Within r2SCAN+rVV10, RaGeO<sub>3</sub> (C2/c) is found to have a volume per atom of 19.2 Å³ per atom.

Within r2SCAN+rVV10, LiSnI<sub>3</sub> (Imm2) is found to have an energy separation to the next band at the valence band maximum of 1.29 eV, a minimum CB to CB+1 separation ΔE<sub>min</sub> around the CBM of 1.20 eV and a minimum VB1–VB2 splitting over states near the VBM of 1.14 eV.

Measurements on ZrGe2 (Cmcm) find a band gap of 0 eV (oC12 (ZrSi2), a metal, no gap). ZrGe<sub>2</sub> (Cmcm) was studied in r2SCAN+rVV10, where its calculated E<sub>g</sub> equals 0.00 eV.

RaIn<sub>2</sub>Sb<sub>2</sub> (P-6m2) was studied in r2SCAN with spin-orbit coupling, where its energy gap at the r²SCAN level with spin–orbit interaction equals 0.13 eV and its r2SCAN topological gap equals 0.13 eV.

Within GGA-PBEsol, Mg<sub>2</sub>PdAl (P6<sub>3</sub>/mmc) is found to have a volume per atom of 17.8 Å³ per atom.

Within r²SCAN, AgHf<sub>4</sub>N<sub>3</sub> (R-3m) is found to have a net magnetization of 0.00 μB per atom.

Ba<sub>3</sub>In<sub>2</sub>UO<sub>9</sub> (P-3m1) was studied in r2SCAN+rVV10 with independent particles and HSE06's gap, where its independent-particle electronic dielectric constant equals 4.07, its reciprocal dispersive power equals 30.9, its polarization anisotropy of the absorption onset equals 0.15 eV, its photovoltaic efficiency limit for an absorber thickness of 500 nm equals 0.7 % and its absorption coefficient at 589 nm equals 0.00 per μm.

Within r²SCAN, TiPN<sub>3</sub> (Pmc2<sub>1</sub>) is found to have a volume per atom of 12.0 Å³ per atom.

Within r²SCAN, KNaAg2Cl4 (Pmmm) is found to have a volume per atom of 23.4 Å³ per atom.

KSb4O6Br (P6/mmm) was studied in r2SCAN+rVV10, where its lowest optical phonon frequency ω<sub>opt</sub>(Γ) equals -33 1/cm and its maximum phonon frequency ω<sub>max</sub> at Γ (with NAC) equals 750 1/cm.

Within r²SCAN, Sc<sub>2</sub>V<sub>3</sub>Si<sub>4</sub> (P4<sub>1</sub>2<sub>1</sub>2) is found to have a frequency of the highest optical mode at q = 0 neglecting LO–TO splitting of 463 1/cm, a wavenumber of the softest optical phonon of 109 1/cm and a frequency ω for in-phase motion of scandium and its periodic copies of 254 1/cm.

Within HSE, ordered K<sub>1.5</sub>Na<sub>0.5</sub>AuAs (C2/m) is found to have a calculated E<sub>g</sub> of 1.34 eV.